- clean RuAl(110) surface, surface Ru atom (bonded to 6 Al and 4 Ru, and to S of the adsorbate; 0.1 Å above the adsorbate-free surface's top heavy atom; one of 2 alike) beside intact adsorbed EtSH, at a coverage of 1.00/nm²: RPBE ΔSCF on r2SCAN+rVV10 geometries (remark: its lab check passed, but had no case like this; at best metastable, as a reacted form is lower) core-level Ru 3d5/2 binding-energy shift (relative to the substrate's own line) 0.20 eV